Simulation summary

quartz (SiO₂) in P3₂21, defect pair of F in an interstitial position and a F atom occupying an O lattice site, charge -1, spin 1/2, about C1 symmetry, nucleus: O with 2 Si at 1.59 to 1.69 Å, 3.95 Å from the atom with the most spin by DFT-HSE06 (remark: this charge is never the stable one) => oxygen-17 hyperfine interaction tensor eigenvalue closest to zero -3.92 MHz, oxygen-17 hyperfine interaction tensor eigenvalue with the middle absolute value -4.01 MHz, oxygen-17 hyperfine interaction tensor eigenvalue farthest from zero -7.32 MHz, A_iso^core(¹⁷O) 0.63 MHz
Ru(0001) (clean surface), reaction Ru(EtCp)2 → C14H17Ru* + H* (by C-H scission; Ru(EtCp)2 = bis(ethylcyclopentadienyl)ruthenium) at a full inhibitor layer of chlorotrimethylsilane (bound by SiMe3Cl → SiC3H8Cl* + ½ H2; 1.9 per nm²), simulation cell cross-section 1.57 nm² by r²SCAN+rVV10 (remark: not checked against measurements; an unconfirmed saddle; other bonds change too; the inhibitors move aside, over an unknown barrier) => transition-state energy relative to the separated reactants -1.83 eV, inhibitor-induced shift in transition-state energy (inhibited minus uninhibited surface, each at its best site) 0.46 eV
tetragonal LaMgSi₂ in I4₁/amd, geometry optimized at the r²SCAN level by PBEsol + Boltzmann transport with a constant mean free path (remark: the same calculation in r2SCAN missed its lab check; so anisotropic that a polycrystal's value can lie far from the mean) => Hall carrier concentration n_H at 295 K (from the magnitude of the mean R_H) 2.06 ×10²² cm⁻³, Hall mobility per nm of mean free path at 295 K 0.932 cm²/(V s)
monoclinic (P21/c) ZrO2 with Er on 6.25% of the cation sites and compensating vacancies on 1.56% of the O sites, clamped to the polar phase's (001) plane at -2% biaxial strain, in its own lowest orientation, one quasi-random Zr30Er2O63 cell by DFT-r2SCAN (remark: not checked against measurements) => short lattice constant of the pseudocubic cell 4.985 angstrom, b_pc (a_pc ≤ b_pc ≤ c_pc) 5.189 angstrom, max(a_pc, b_pc, c_pc) 5.426 angstrom
3C-SiC in F-43m, Fe on C's site, charge +1, 1 unpaired electron, Fe relaxed off the site, like an interstitial beside a vacancy, no free-carrier scattering, 1e20 defects/cm³ by PBEsol (partly with r²SCAN force constants) + T-matrix and Boltzmann transport (remark: the same calculation in r2SCAN missed its lab check on dopants that give free carriers; leaves out scattering by the defect's spin or reorientation; may not be converged in the phonon mesh; from a small supercell, whose images affect the defect strongly; rough, as it relaxed to another structure than r2SCAN's; that move may be an artifact of one k-point; sensitive to a small gap between the defect's levels) => lattice thermal conductivity κ_L at room temperature in the mass-only approximation for defect scattering 258 W/m-K
CHCHCHC adspecies on the Al termination of RuAl(100) by RPBE//rev-vdW-DF2 (remark: the same calculation in rev-vdW-DF2 missed its lab check) => formation energy referenced to gas-phase CH₄ and H₂ 6.48 eV
gaseous Nb(NtBu)Cl2⁻, triplet, anion of: (tert-butylimido)dichloroniobium by ωB97X-D3(BJ) (remark: a ground state's spin is unsure) => zero-point energy 3.486 eV
the gas-phase dissociative electron attachment e⁻ + GeH(OH)2 → GeH(OH) + OH⁻ by r²SCAN-D4//ωB97X-D3(BJ) (remark: not checked against measurements) => reaction threshold energy from thermochemistry at 0 K 1.25 eV